Computed values

According to DD-PBE0 on HSE06 geometries, Sc on Si's site next to interstitial F in 4H-SiC [P63mc] (4H polytype, charge +1, spin 1/2, on the quasi-cubic site of Si, about Cs symmetry, nucleus: Si with 4 C at 1.86 to 1.89 Å, 4.47 Å from the atom with the most spin, mean of 2 alike) (remark: rough, as it's sensitive to the k-mesh; the isotropic part lacks core polarization) has a Fermi-contact hyperfine coupling a for silicon-29 of -1.76 MHz and a ²⁹Si anisotropic HFCC A_aniso (A∥ = A_iso + 2A_aniso) of -2.55 MHz.
At the DD-PBE0 on HSE06 geometries level, Mg on Al's site next to Si on Al's site in α-Al2O3 [R-3c] (charge +1, spin 1/2, about C1 symmetry, nucleus: Si with 6 O at 1.76 to 1.89 Å, part of the defect, 5.56 Å from the atom with the most spin) (remark: the isotropic part lacks core polarization) shows a Fermi-contact hyperfine coupling a for silicon-29 of 0.04 MHz and a ²⁹Si anisotropic HFCC A_aniso (A∥ = A_iso + 2A_aniso) of -0.08 MHz.
According to r²SCAN on HSE06 geometries, Bi on Si's site in β-Si3N4 [P63/m] (charge -2, spin 1/2, about Cs symmetry, nucleus: Si with 4 N at 1.67 to 1.77 Å, 2.92 Å from the atom with the most spin, mean of 2 alike) (remark: the isotropic part lacks core polarization) has a Fermi-contact hyperfine coupling a for silicon-29 of -11.5 MHz and a ²⁹Si anisotropic HFCC A_aniso (A∥ = A_iso + 2A_aniso) of -0.71 MHz.
According to r²SCAN on HSE06 geometries, the B-N pair (B_Si–N_O) in sinoite (Si2N2O) (charge 0, spin 1, about C1 symmetry, nucleus: Si with 4 N at 1.70 to 1.80 Å, 1.8 Å from the atom with the most spin) (remark: the isotropic part lacks core polarization) has a Fermi-contact hyperfine coupling a for silicon-29 of 23.3 MHz and a ²⁹Si anisotropic HFCC A_aniso (A∥ = A_iso + 2A_aniso) of -0.34 MHz.
At the hybrid DFT (HSE06) level, the Au-Se pair (Au_Si–Se_Si) in Si (charge 0, spin 1/2, about Cs symmetry, nucleus: Si with 3 Si at 2.32 to 2.36 Å and 1 Au at 2.37 Å, 2.37 Å from the atom with the most spin, mean of 2 alike) (remark: sensitive to the k-mesh; the isotropic part lacks core polarization) shows a Fermi-contact hyperfine coupling a for silicon-29 of -112 MHz and a ²⁹Si anisotropic HFCC A_aniso (A∥ = A_iso + 2A_aniso) of -22.1 MHz.
According to r²SCAN on HSE06 geometries, a Hg substitutional on Si in zincblende Si0.5Ge0.5 [F-43m] (an ordered alloy, charge +1, spin 3/2, about Td symmetry, nucleus: Si with 4 Ge at 2.40 Å, 7.87 Å from the atom with the most spin, mean of 12 alike) (remark: the ground state is unsure; probably depends on the cell's size; sensitive to the k-mesh; the isotropic part lacks core polarization) has a Fermi-contact hyperfine coupling a for silicon-29 of -2.28 MHz and a ²⁹Si anisotropic HFCC A_aniso (A∥ = A_iso + 2A_aniso) of -0.84 MHz.
According to hybrid DFT (HSE06), an Ir substitutional on Si in α-quartz SiO2 [P3221] (charge -1, spin 1, about C2 symmetry, nucleus: Si with 4 O at 1.60 to 1.62 Å, 3.03 Å from the atom with the most spin, mean of 2 alike) (remark: the isotropic part lacks core polarization) has a Fermi-contact hyperfine coupling a for silicon-29 of 3.34 MHz and a ²⁹Si anisotropic HFCC A_aniso (A∥ = A_iso + 2A_aniso) of -0.51 MHz.
According to DD-PBE0 on HSE06 geometries, F on O's site next to a vacancy of Hf in HfSiO4 [I41/amd] (charge 0, spin 1/2, about C1 symmetry, nucleus: Si with 4 O at 1.60 to 1.69 Å, 1.69 Å from the atom with the most spin) (remark: this charge is never the stable one; the isotropic part lacks core polarization) has a Fermi-contact hyperfine coupling a for silicon-29 of 33.0 MHz and a ²⁹Si anisotropic HFCC A_aniso (A∥ = A_iso + 2A_aniso) of -0.98 MHz.